r²SCAN with half a core hole run on amorphous In-Ga-Zn-O (In:Ga:Zn = 1:2:1), O atom (neighbours Ga at 1.85 Å (which has 4 O), Ga at 1.86 Å (4 O), Zn at 2.00 Å (4 O); 3.36 Å from the defect) at an O vacancy (charge +2; the missing O was bonded to 2 Ga and 1 Zn; nearest metals Zn at 2.1 Å, Ga at 2.3 Å, Ga at 2.9 Å, Ga at 3.0 Å and Zn at 3.7 Å), smeared by 1 eV, energy axis anchored to the peak position measured for ZnO (remark: such values missed their lab check; a learned potential made the glass) finished: rising-edge energy at 0.25 Mb in the O K-edge absorption spectrum = 532.45 eV, center of gravity of the O K-edge absorption from 528 to 548 eV = 539.10 eV, position of the 1st of 3 absorption peaks at the O K edge = 535.8 eV, O K-edge NEXAFS peak energy (2nd peak out of 3) = 539.2 eV, photon energy at the 3rd of 3 O K-edge absorption maxima = 543.5 eV
r²SCAN with a full core hole run on non-crystalline In-Ga oxide of metal composition In:Ga = 1:2, mean spectrum of 8 random O atoms, non-defective cell, melt-quench realization 3, spectrum broadened by 1 eV, photon energies calibrated using the experimental ZnO peak (remark: such values missed their lab check; a learned potential made the glass) finished: rising-edge energy at 0.25 Mb in the O K-edge absorption spectrum = 531.93 eV, center of gravity of the O K-edge absorption from 528 to 548 eV = 538.64 eV, position of the 1st of 2 absorption peaks at the O K edge = 534.5 eV, O K-edge NEXAFS peak energy (2nd peak out of 2) = 537.4 eV